Simulation summary

RuSi [Pm-3m], dissolved Ta, rich limits set by the pure elements or spontaneous vacancies, ignoring other compounds by r2SCAN (remark: this method missed its lab check; this route is in doubt) -> equilibrium activation energy Q for diffusion via Ru vacancies in the Ru-rich limit, measured from its lowest-energy site 4.85 eV, equilibrium activation energy for diffusion by the Ru vacancy mechanism, relative to its most stable site (Si-rich limit) 4.11 eV
tetragonal Ru₂Al₃ [I4/mmm], Os in solid solution, rich limits set by the pure elements or spontaneous vacancies, ignoring other compounds by r2SCAN (remark: this method missed its lab check; this route is in doubt) -> equilibrium activation energy Q for diffusion via Ru vacancies in the Ru-rich limit, measured from its lowest-energy site 5.93 eV, equilibrium activation energy for diffusion by the Al vacancy mechanism, relative to its most stable site (Ru-rich limit) 3.35 eV, equilibrium activation energy for diffusion by the Ru vacancy mechanism, relative to its most stable site (Al-rich limit) 4.02 eV, equilibrium activation energy Q for diffusion via Al vacancies in the Al-rich limit, measured from its lowest-energy site 7.82 eV